compound, space group, system, method, remark, result, lab value
TlAlSe2, I4/mcm, -, r2SCAN meta-GGA, -, V/N 26.6 Å³/atom, -
tungsten(IV) sulfide, P63/mmc, "two-dimensional crystal, 2L", PBE+D3(BJ), -, mean nearest-neighbour (NN) spacing 2.409 Å; thickness between the outermost atoms 9.241 Å; average interlayer spacing 6.088 Å, -
wurtzite cadmium monoxide, -, "neutral Cu_i, O-rich case, periodic cell with 36 atoms", DFT (PBEsol), -, formation energy 1.08 eV, -
(010)-oriented Ag3Zn surface, C2/m, t_film = 8.5 Å, DFT-LDA, -, surface energy per unit area 1.37 J/m2, -
CoPtAl2, P21, -, DFT (PBEsol), -, lattice parameter along the a axis 4.713 Å; b 4.748 Å; lattice constant c 4.724 Å; mass density 9.675 g/cm³; mean nearest-neighbour (NN) spacing 2.431 Å; interaxial angle β in the conventional cell 90.51 deg, -
3R-moly disulfide, -, "two-dimensional crystal, 4L", r2SCAN+rVV10, doubtful, CBM depth below vacuum 4.28 eV, MoS2 (P63/mmc): electron affinity = 4 eV
(111)-oriented L12 Pd3Sn surface, Pm-3m, t_film = 11.5 Å, DFT (PBE), doubtful: it includes the strain energy of another functional's geometry, surface energy per unit area 1.09 J/m2, -
(100)-oriented ordered AgIn0.5Ga0.5Se2 surface, I-4, t_film = 6.0 Å, PET-OMat-S+D3(BJ) (machine-learned potential), -, surface energy per unit area 0.68 J/m2, -
ordered Al0.625Ga0.375Te0.5Se0.5, -, "neutral Vac_Se (site 2 of 3) in a sheet, calculated in a cell of 32 atoms", HSE06@PBE, doubtful, ionization potential 5.44 eV, -
ZrSSe, P-3m1, "two-dimensional crystal, 4L", DFT-LDA, -, "theoretical direct gap Eg,dir 1.074 eV", -
ZrSn3S8, P-3m1, -, PBE+D3(BJ), -, theoretical band gap 0.51 eV, -
wurtzite GaN, P63mc, "(11-20) surface, 11.1 Å film", SevenNet-l3i5 (machine-learned potential), -, surface energy per unit area 1.58 J/m2, -